When AlBNAs (Pmm2) (on the lattice of AlBNP) is calculated with HISS+SOC, the calculated electronic band gap is 0.00 eV. We ran r2SCAN+D3(BJ) on LaYGeMoO8 (I-4) and found that its static k value is 15.6. When InAl3AsBi3 (Amm2) is calculated with BEEF-vdW (remark: without LO-TO splitting), the highest phonon wavenumber at q = 0 (without LO–TO splitting) is 303 cm⁻¹. We ran hybrid DFT (HSE06) on PtS (P42/m) (-3% uniaxial strain along [110]) and found that its calculated electronic band gap is 1.14 eV. Experiment gives unstrained PtS (tetragonal, B17, P42/mmc) an optical gap of 0.8 eV (polycrystal). We ran HLE16 on AgZnAsO4 (I-4) (+0.75% biaxial strain in the (001) plane) and found that its average electronic part of the relative permittivity is 2.753, its direction-averaged n(0) is 1.659 and its birefringence (n_e − n_o) is -0.047. We ran SevenNet-l3i5 (machine-learned potential) on IrPtGe (P-62m) and found that its lowest Γ-point phonon frequency excluding acoustic modes (imaginary reported as negative) is 44.25 cm⁻¹. When CaNi2Al (R-3m) is calculated with DFT-PBEsol, the average volume per atom is 17.7 Å^3/atom. We ran DFT (LDA) on α-cristobalite-like CO2 (P4_12_12) and found that its calculated electronic band gap is 6.53 eV.